Ta2MnAu9 (P4/mmm)
functional: optB86b-vdW
density of states within about 0.4 eV of the Fermi energy: 1.136 states/eV per atom
spin polarization near EF: -16.56 %
largest single-site spin moment (m_max): 4.058 μ_B

Gd4SnPTe2 (Cmmm), P2/m order with 62% unlike pairs
functional: HSE06 hybrid DFT
density of states within about 0.4 eV of the Fermi energy: 0.306 states/eV per atom
spin polarization near EF: 16.03 %
largest single-site spin moment (m_max): 7.113 μ_B

PtGeNiSi3 (Pm), constrained to the PtPdNiSi3 lattice
functional: r2SCAN+rVV10
density of states within about 0.4 eV of the Fermi energy: 0.290 states/eV per atom

PtSn2Nb2S10 (P-3m1)
functional: DFT-LDA
density of states within about 0.4 eV of the Fermi energy: 0.277 states/eV per atom

CrPtPdNi (P2/m), +0.8% isotropic strain within the (010) plane
functional: DFT (PBEsol)
density of states within about 0.4 eV of the Fermi energy: 1.260 states/eV per atom
largest single-site spin moment (m_max): 2.836 μ_B
E_strained − E_unstrained: 2.025 meV per atom
mean biaxial stress (tension positive): 3.047 GPa

Ta2WMoCo8 (P3m1)
functional: DFT (PBEsol)
density of states within about 0.4 eV of the Fermi energy: 1.483 states/eV per atom
spin polarization near EF: -2.29 %
Hill shear modulus: 126.6 GPa
E_Hill: 331.3 GPa
elastic stiffness constant C11: 498.4 GPa
elastic stiffness constant C12: 192.4 GPa

MgZr2Pt9 (P4/mmm), +1% isotropic strain within the (110) plane
functional: DFT (PBEsol)
density of states within about 0.4 eV of the Fermi energy: 0.535 states/eV per atom
E_strained − E_unstrained: 4.058 meV per atom
mean biaxial stress (tension positive): 4.078 GPa

VMoNi14 (Imm2)
functional: HSE06 hybrid DFT
density of states within about 0.4 eV of the Fermi energy: 0.655 states/eV per atom